Computed values

Compound, Space group, Case, Functional, Remark, Result
hcp Re(0001)–bcc W(110) contact, -, "bottom-to-top order, 15:14 surface-cell match, maximum strain 0.7%, 11° twist between close-packed rows of successive crystals", RPBE, the same calculation in r2SCAN missed its lab check; an idealized interface, work of adhesion between bottom Re and top W 4.52 J/m²
the second intermediate in the aqueous cleavage of the Ge-O bond of GeCl3-OGeH3 (a cluster model of GeO2) by water, -, "3 further explicit waters, in pure water, associative path; at this point: adduct", ωB97M-V/SMD//B3LYP-D4, -, Wiberg bond index of the Ge–O bond to the leaving group 0.72; intrinsic atomic orbital partial charge on the central germanium atom 1.33 e; IAO charge on the leaving O -0.89 e
pristine W(110), -, "Cl atom (bonded to 3 W of the surface; one of 3 alike) of reacted MoCl5 (split into Cl2Mo (on W) and 3 × Cl (on W)), adsorbed at a surface density of 0.88 × 10¹⁴ per cm²", r²SCAN+rVV10, other products may be lower, distance from Cl to the nearest surface W atom 2.48 Å; longest Cl–W(surf) bond length 2.61 Å; perpendicular height above the outermost heavy atom of the adsorbate-free substrate 1.9 Å
LuAu₂, I4/mmm, crystal structure from r2SCAN, HSE06 + Boltzmann transport with a constant mean free path, not checked against measurements, "orbital MR (B ⊥ I, Bλ = 100 T nm, three-axis average) 0.51 %; orbital MR (B ⊥ I, Bλ = 1000 T nm, three-axis average) 19 %; longitudinal Lorentz-force magnetoresistance Δρ/ρ_0 (three-axis mean, B × mean free path = 100 T nm) 0.24 %; longitudinal Lorentz-force magnetoresistance Δρ/ρ_0 (three-axis mean, B × mean free path = 1000 T nm) 10 %"
diamond cubic Si, Fd-3m, "interstitial Pt, neutral", DFT-r2SCAN, -, d(Pt–Si) for the 6 closest Si atoms 2.40 Å
MgO, Fm-3m, Co on Mg's site, DFT-HSE06, this method missed its lab check, most positive stable charge 2 e; minimum stable charge state -1 e
O(2×1)/Mo(110) with threefold-hollow adsorption at θ_O = 0.5, -, "C atom (bonded to 2 H and 2 C; C-C 1.52 Å; one of 3 alike) of intact adsorbed HexSH, adsorbed at a surface density of 0.89 × 10¹⁴ per cm²", PBEsol ΔSCF on r²SCAN+rVV10 geometries, "its lab check passed, but had no case like this; at best metastable, as a reacted form is lower; the hole is probably overscreened in this small cell", "C 1s binding energy (referenced to the Fermi level, calibrated to one measured line) 284.55 eV"
freestanding rutile-type TiO₂ (P42/mnm) nanosheet with (100) faces and a thickness of 6 cation layers, -, "2×2 in-plane cell, uptake of 3 HCl per face per 54 Å²", r²SCAN+rVV10, not checked against measurements; sensitive to the arrangement of H, "average bond length of 3-fold coordinated O at the surface with the higher vacuum level 1.97 Å; average Bader charge of 3-fold cation-coordinated oxygen at the higher-vacuum-level surface -1.18 e; mean d(cation–OH) for OH bonded to 2 cations on the face with higher E_vac 1.95 Å; average Bader charge q(OH) at sites with 2 nearest-neighbour cations on the face of higher vacuum level -0.57 e; average cation–H₂O bond length for H₂O coordinated to 1 cation on the higher-vacuum-level face 2.09 Å; mean net charge per H₂O from Bader analysis (bound to 1 cation, higher-vacuum-level face) 0.04 e"
amorphous InGaZnO4 of low density (5.24 g/cm³), -, "O atom (bonded to 2 Ga and 1 Zn at 1.81 to 2.01 Å), defect-free, quenched sample 5", DFT-r2SCAN, such values missed their lab check; a learned potential made the glass, oxygen-17 quadrupolar coupling C_Q 4.43 MHz; asymmetry parameter η of the electric field gradient tensor 0.37
nitrogen substituting for oxygen in amorphous indium zinc oxide with In:Zn = 1:3, -, "fourfold O site in the pristine host, with Zn at 2.02 Å and In at 2.11, 2.11 and 2.45 Å", DFT-HSE06, "a learned potential made the glass; not checked against measurements, and a related check on crystals missed; one site in one model", E(+1/−1) - E_VBM 1.56 eV
cubic SrTiO3, Pm-3m, "F on O's site, in the growth that favours it most, with chemical potentials relative to the elements of -5.22 eV for F and -4.68 eV for O", r²SCAN with HSE06 band edges + a hydrogenic model with r²SCAN's band mass, not checked against measurements, defect formation energy at the valence band maximum (q = 0) 0.08 eV
"free-standing ZrO₂ slab (parent phase: polar orthorhombic Pca21, orientation: (011), cation layers: 8)", -, "biaxially strained by -3%, positive and negative faces capped with OH⁻ and H⁺ respectively, 1 of each per 36 Å² cell, polar axis [001]", LDA on r²SCAN+rVV10 geometries, not checked against measurements; it may have no barrier to the lower form; only metastable, "surface energy γ (mean of both faces, relative to the equally strained crystal and free H2O at 0 K) 1.20 J/m²; energy relative to the bulk monoclinic (P21/c) phase without strain and free H2O at 0 K 398.2 meV per cation"
interstitial F in a stack of amorphous Al2O3 between W(110) electrodes with 6.2 more O per nm², -, "1.8 Å from the electrode's outer plane at interface 1, 8.8×10¹³ per cm²", DFT-PBEsol, one site in one model; only its sign was checked against measurements, shift of the metal/oxide barrier for electrons (positive toward higher effective work function) 0.19 eV
gas-phase reaction InCl2(NEtMe) → InCl2(NHMe) + C2H4, -, -, r²SCAN-D4//PBE0-D3(BJ), not checked against measurements, 298 K reaction enthalpy 87.9 kJ mol⁻¹
Si₂N₂O on (001) silicon, -, "Si dangling bond (backed by two N and one O) with added OH (charge 0; 3.9 Å into the amorphous Si2N2O from the interface; nearest its centre are O at 0.5 Å, H at 1.0 Å and Si at 1.3 Å) in a stack", PBEsol on HSE06 geometries, atoms' shifts narrowly missed their lab check; one small model of the interface, "defect-induced initial-state Si 2p core-level shift for one atom 1.3 Å from the defect center 0.09 eV; defect-induced initial-state O 1s core-level shift for one atom 2.2 Å from the defect center -0.02 eV; defect-induced ΔE_B(N 1s) (initial state, averaged over 2 atoms 2.6 Å from the defect center) -0.09 eV; defect-induced initial-state O 1s core-level shift for one atom 2.6 Å from the defect center 0.41 eV; defect-induced initial-state O 1s core-level shift for one atom 3.0 Å from the defect center -0.16 eV; defect-induced initial-state Si 2p core-level shift for one atom 3.1 Å from the defect center -0.04 eV"
gaseous Mo(MeCp)(CO)2, -, name: dicarbonyl(methylcyclopentadienyl)molybdenum, PBE0-D3(BJ)//ωB97X-D3(BJ), -, vertical IE 7.06 eV
isolated slab with 5 metal-atom layers built from bulk P42/nmc Hf₀.₅Zr₀.₅O₂ in the (101) orientation, -, "4 HF adsorbed on each side of the slab per 45 Å² cell, Hf and Zr on alternating planes, indexed to a 3.6 × 3.6 × 5.2 Å bulk cell", r²SCAN+rVV10, not checked against measurements; it may have no barrier to the lower form; sensitive to the arrangement of H; only metastable, effective coordination number (ECoN) of cation layer 1 from the higher-vacuum-level surface 6.0; effective coordination number (ECoN) of cation layer 2 from the higher-vacuum-level surface 6.6; effective coordination number (ECoN) of cation layer 3 from the higher-vacuum-level surface 6.6; effective coordination number (ECoN) of cation layer 4 from the higher-vacuum-level surface 6.6; effective coordination number (ECoN) of cation layer 5 from the higher-vacuum-level surface 6.0
Ta, Im3̄m, Ru interstitial migration, RPBE on r²SCAN geometries, not checked against measurements; a lower path may be missing, E_sol of Ru at the highest saddle point (μ_Ru = E_bulk) 3.26 eV
Al(N(CH₃)₂)(Me-amd)_ad → Al(Me-amd)_ad + N(CH₃)₂_ad on an Al₃Sc(111) slab with a mixed Al/Sc top layer, -, "Me-amd: N,N'-dimethylacetamidinate", harmonic transition-state theory on optB88-vdW//rev-vdW-DF2, the same calculation in rev-vdW-DF2 missed its lab check on barriers, "log10 of the forward rate constant in s⁻¹ at 200 °C 0.2; log10 of the forward rate constant in s⁻¹ at 300 °C 2.4; log10 of the forward rate constant in s⁻¹ at 400 °C 4.0; log10 of the site-normalized backward rate constant in s⁻¹ at unit coverages, 300 °C 9.1"
monoclinic HfO2, P21/c, "Al on Hf's site next to N on O's site, charge +2, on the O site with 3 Hf at 2.04 to 2.14 Å", DFT-r2SCAN, "such values missed their lab check, which had only other elements; the frozen core may make Hf's shifts 10 to 20% too large", "Hf 4f E_B(defective) − E_B(pristine) in the initial-state picture for an atom 2.7 Å from the defect centre 0.50 eV; Hf 4f E_B(defective) − E_B(pristine) in the initial-state picture for an atom 3.4 Å from the defect centre 0.58 eV; initial-state chemical shift of the Hf 4f binding energy with respect to the defect-free host, averaged over 2 atoms located 3.7 Å from the center of the defect 0.57 eV"
a-InGaZnO (In:Ga:Zn = 2:3:1), -, "O atom (bonded to 1 In and 2 Ga; 2.86 Å from the defect) at an O vacancy holding one H (charge +1; as H on metal; the missing O was bonded to 2 In, 1 Ga and 1 Zn; nearest metals Ga at 1.8 Å, In at 2.1 Å, Zn at 2.5 Å, In at 2.5 Å and In at 3.6 Å)", DFT-r2SCAN, such values missed their lab check; a learned potential made the glass, oxygen-17 quadrupolar coupling C_Q 4.41 MHz; asymmetry parameter η of the electric field gradient tensor 0.46
the aqueous equilibrium [MnF2(H2O)4] ⇌ [MnF2(OH)(H2O)3]⁻ + H⁺, -, -, r²SCAN-D4/SMD//B3LYP-D4 with 12 explicit outer waters, the same calculation in ωB97M-V/SMD missed its lab check; the method's mean absolute error on like measurements is 2.6 log units, pKa value at 25 °C 9.2
gas-phase ion-pair formation e⁻ + Hf(iPr)(OMe)3 → Hf(iPr)(OMe)2⁺ (rearranged) + OCH3⁻ + e⁻, -, -, r²SCAN-D4//ωB97X-D3(BJ), not checked against measurements, thermochemical threshold at 0 K 9.24 eV
the gas-phase reaction Sn(NEt2)4 → Sn(NHEt)(NEt2)3 + C2H4, -, -, ωB97M(2)//PBE0-D3(BJ), not checked against measurements, enthalpy of activation at 298 K (one step) 262.2 kJ mol⁻¹
"He–Cl pair (neutral atoms, isolated)", -, lowest-lying electronic state obtained, scalar-relativistic r²SCAN, -, highest occupied one-electron energy level at an internuclear separation of 1.2 Å -4.56 eV; highest occupied one-electron energy level at an internuclear separation of 1.3 Å -5.66 eV; highest occupied one-electron energy level at an internuclear separation of 1.4 Å -6.65 eV; highest occupied one-electron energy level at an internuclear separation of 1.5 Å -7.50 eV; highest occupied one-electron energy level at an internuclear separation of 1.6 Å -8.19 eV; highest occupied one-electron energy level at an internuclear separation of 1.8 Å -8.25 eV
a-In-Ga-O (cation ratio In:Ga = 1:2), -, hydroxyl's O at interstitial H (charge -1; with two electrons trapped on metals), LAK ΔSCF on r²SCAN geometries, "a learned potential made the glass; without the cell's charged background, about 0.2 eV higher per unit of positive charge; some sites may ionize in a larger cell; most sites include a lasting rearrangement of the glass; most sites are probably less stable than at charge +1", "O 1s core-level shift (CLS) averaged over 8 sites and referenced to the mean O binding energy in the defect-free film 0.88 eV; O 1s BE shift vs. the defect-free film's O mean (lowest of 8 sites) 0.30 eV; O 1s core-level shift (CLS) from the mean O 1s BE of the defect-free film, maximum across 8 sites 1.79 eV"
pristine Cu(111), -, "C atom (in C5MoO5; bonded to O and Mo, and to Cu of the surface; one of 2 alike) of the adsorbed product of the step Mo(CO)6 → Mo(CO)5* + CO*, adsorbed at a surface density of 1.14 × 10¹⁴ per cm²", PBEsol ΔSCF on r²SCAN+rVV10 geometries, not checked against measurements; the product may have lower forms, C 1s core-level shift (work function of the adsorbate-free surface added) with respect to C bound to O and Mo in gaseous molybdenum hexacarbonyl -2.43 eV
"aqueous conversion of [Ga(C2H2O2S)(H2O)4]⁺ (octahedral, singlet, ligand bound by 1 carboxyl O and 1 thiol S) to [Ga(C2H3O2S)(OH)(H2O)2]⁺ (trigonal bipyramidal, singlet, ligand bound by 1 carboxyl O and 1 thiol S, protonated at carboxyl O)", -, "balanced by liquid water; ligand, in any protonation state: thioglycolate", r²SCAN-D4/SMD//B3LYP-D4 with no outer waters, not checked against measurements, standard free energy change ΔG° at 25 °C 11.9 kJ mol⁻¹
reaction CHCHC(O)CHC* + O* → CCHC(O)CHC* + OH* on the Ru(0001) surface, -, -, harmonic transition-state theory on RPBE//rev-vdW-DF2, -, "lg(k_f/s⁻¹) at 200 °C, site-normalised, unit coverages -1.3; lg(k_f/s⁻¹) at 300 °C, site-normalised, unit coverages 1.3; lg(k_f/s⁻¹) at 400 °C, site-normalised, unit coverages 3.1; log10 of the site-normalized backward rate constant in s⁻¹ at unit coverages, 300 °C 4.4"
polar Pca2₁ HfO₂ with anion-site N at 3.12% and charge-compensating O vacancies at 1.56% of the O sites, -, "Hf₃₂O₆₁N₂ supercell, +2% biaxial strain in the (111) film plane, monodomain, long axis in direction 1 and fluorite-referenced polarization in direction 3", DFT-r2SCAN, not checked against measurements, elastic stiffness C11 288 GPa; elastic stiffness C22 384 GPa; elastic stiffness C33 392 GPa; elastic stiffness C23 115 GPa; elastic stiffness C13 71 GPa; elastic stiffness C12 99 GPa
"OH- and NH-terminated β-Si₃N₄(0001) (6.0 OH/nm², 6.0 NH/nm²)", -, "reaction RuCpEt(CO)2 → Ru(C5H5)Et(CO)* + CO (RuCpEt(CO)2 = dicarbonyl(cyclopentadienyl)(ethyl)ruthenium), 1.50 nm² periodic slab, gas held at 10 Pa", transition-state theory on optB88-vdW//r²SCAN+rVV10, r2SCAN+rVV10 missed its lab check on sticking probabilities; the slab has a lower form; with estimated vibrations, "base-10 logarithm of the per-site net rate in s⁻¹ at 150 °C, assuming no competing reactions -16.2; base-10 logarithm of the per-site net rate in s⁻¹ at 250 °C, assuming no competing reactions -13.3; base-10 logarithm of the per-site net rate in s⁻¹ at 350 °C, assuming no competing reactions -11.4; base-10 logarithm of the per-site net rate in s⁻¹ at 450 °C, assuming no competing reactions -9.9"
"Gd/Ta-codoped ZrO₂ in the antipolar Pbca phase, 3.12 cation% Gd and 3.12 cation% Ta", -, "zero external stress, random alloy modelled by one Zr₃₀GdTaO₆₄ SQS", DFT-PBEsol, not checked against measurements, minimum pseudocubic lattice parameter 5.028 Å; intermediate pseudocubic lattice parameter 5.078 Å; longest pseudocubic axis 5.252 Å